Computed values

Q: What does r2SCAN meta-GGA give for PuH2 in Fm-3m?
A: The absorption cross section per unit volume of a small sphere in water from 400 to 700 nm is 21 μm²/μm³ and the absorption cross section per unit volume of a small sphere in water from 700 to 1350 nm is 6.0 μm²/μm³.

Q: What does r²SCAN+rVV10 give for PdIr3Se8 in C2/m?
A: The absorption cross section per unit volume of a small sphere in water from 400 to 700 nm is 17 μm²/μm³ and the absorption cross section per unit volume of a small sphere in water from 700 to 1350 nm is 6.6 μm²/μm³.

Task: estimate the r²SCAN+rVV10 result for Sr3CaY3Se8 in R-3m.
Answer: absorption cross section per unit volume of a small sphere in water from 400 to 700 nm 0.80 μm²/μm³ and absorption cross section per unit volume of a small sphere in water from 700 to 1350 nm 3.7 μm²/μm³

Task: estimate the r2SCAN meta-GGA result for TbZnSn2 in P4/nmm.
Answer: absorption cross section per unit volume of a small sphere in water from 400 to 700 nm 11 μm²/μm³ and absorption cross section per unit volume of a small sphere in water from 700 to 1350 nm 6.2 μm²/μm³

Q: What does r2SCAN meta-GGA give for CaRu2GaC in Cmcm?
A: The absorption cross section per unit volume of a small sphere in water from 400 to 700 nm is 19 μm²/μm³ and the absorption cross section per unit volume of a small sphere in water from 700 to 1350 nm is 5.4 μm²/μm³.

Task: estimate the r2SCAN meta-GGA result for MgAuIn in F-43m.
Answer: absorption cross section per unit volume of a small sphere in water from 400 to 700 nm 31 μm²/μm³ and absorption cross section per unit volume of a small sphere in water from 700 to 1350 nm 1.9 μm²/μm³

Q: What does r2SCAN meta-GGA give for SrAuAl in P6_3/mmc?
A: The absorption cross section per unit volume of a small sphere in water from 400 to 700 nm is 44 μm²/μm³ and the absorption cross section per unit volume of a small sphere in water from 700 to 1350 nm is 9.8 μm²/μm³.

Q: What does r2SCAN meta-GGA give for Sc2Ru6BC in Fm-3m?
A: The absorption cross section per unit volume of a small sphere in water from 400 to 700 nm is 7.1 μm²/μm³ and the absorption cross section per unit volume of a small sphere in water from 700 to 1350 nm is 7.0 μm²/μm³.